First-principles data

Within DFT (PBEsol), Sb<sub>i</sub> diffusion in wurtzite beryllia (path: the lowest for long-range travel within one plane, charge -1) (remark: a rival form or path lies close; not checked against measurements) is found to have a migration volume ΔV<sub>m</sub> = ∂E<sub>m</sub>/∂P of 0.9 Å3, a strain derivative of the migration barrier for biaxial strain in the (001) plane (tensile positive) of 135 meV/%, a minimum strain derivative of the migration barrier over orientations, uniaxial stress along [100] (tensile strain positive) of 1 meV/% and a maximum strain derivative of the migration barrier over orientations, uniaxial stress along [100] (tensile strain positive) of 98 meV/%.

Within HSE06 hybrid DFT, Pt<sub>i</sub> diffusion in beta-silicon carbide (path: the lowest for long-range travel, charge +2) (remark: a rival form or path lies close; not checked against measurements) is found to have a migration volume ΔV<sub>m</sub> = ∂E<sub>m</sub>/∂P of -4.7 Å3, a biaxial strain sensitivity of the activation energy for migration, (001) plane, tension positive, signed minimum over orientations of -119 meV/%, a strain derivative of the migration barrier for biaxial strain in the (001) plane (tensile positive), maximum over orientations of 351 meV/%, a minimum strain derivative of the migration barrier over orientations, uniaxial stress along [110] (tensile strain positive) of -132 meV/% and a maximum strain derivative of the migration barrier over orientations, uniaxial stress along [110] (tensile strain positive) of 318 meV/%.